With r2SCAN+U+rVV10, we obtain for NH₄Ni(HCO₂)Cl₂ (C2/c) a stiffness matrix element C46 of -2.3 GPa.
With r2SCAN, we obtain for Ag₄La₅ (C2/m) a stiffness matrix element C46 of -0.1 GPa.
Calculations on C6H4O2N2 (P-1) with r2SCAN+rVV10 yield a stiffness matrix element C11 of 25.5 GPa, a stiffness matrix element C12 of 6.5 GPa, a stiffness matrix element C13 of 8.8 GPa, a stiffness matrix element C22 of 17.9 GPa, a stiffness matrix element C23 of 8.4 GPa and a stiffness matrix element C33 of 35.0 GPa.
Calculations on BiZnBaAs (I4/mmm) with r2SCAN+rVV10 yield a stiffness matrix element C11 of 88.6 GPa, a stiffness matrix element C12 of 39.4 GPa, a stiffness matrix element C13 of 26.1 GPa, a stiffness matrix element C33 of 67.3 GPa, a stiffness matrix element C44 of 25.8 GPa and a stiffness matrix element C66 of 45.5 GPa.
With r2SCAN, we obtain for Ni₄Pu (C2/m) a stiffness matrix element C11 of 242 GPa, a stiffness matrix element C12 of 116 GPa, a stiffness matrix element C13 of 103 GPa, a stiffness matrix element C22 of 228 GPa, a stiffness matrix element C23 of 96.1 GPa and a stiffness matrix element C33 of 275 GPa.
With r2SCAN, we obtain for CoVNb (Amm2) a stiffness matrix element C11 of 336 GPa, a stiffness matrix element C12 of 139 GPa, a stiffness matrix element C13 of 144 GPa, a stiffness matrix element C22 of 288 GPa, a stiffness matrix element C23 of 143 GPa and a stiffness matrix element C33 of 286 GPa.
With r2SCAN, we obtain for Mn2Fe(CN)6 (P-31m) a stiffness matrix element C11 of 96.0 GPa, a stiffness matrix element C12 of 44.4 GPa, a stiffness matrix element C13 of 66.3 GPa, a stiffness matrix element C33 of 123 GPa, a stiffness matrix element C44 of 51.4 GPa and a stiffness matrix element C15 of -11.6 GPa.
With r2SCAN, we obtain for Zn₇Ni₅La (Imm2) a stiffness matrix element C44 of 20.1 GPa, a stiffness matrix element C55 of 30.2 GPa and a stiffness matrix element C66 of 46.7 GPa.